First-principles data

At the evGW0@r2SCAN level, V$_2$MoO$_8$ (Cmm2) (-2.25% uniaxial strain along [010]) shows a calculated VBM–CBM gap of 2.71 eV.
At the TM level, Ga$_6$P$_3$As$_2$Sb (P-4m2) shows a calculated VBM–CBM gap of 0.77 eV.
According to DFT-PBEsol, Ta$_2$AlCo$_5$ (C222) (-1.2% uniaxial strain along [100]) has a lowest zone-center optical phonon frequency (negative if imaginary) of 87.24 cm^-1.
At the SOGGA11 level, Ta$_2$W$_3$C$_2$N$_3$ (P3m1) shows a calculated VBM–CBM gap of 0.00 eV.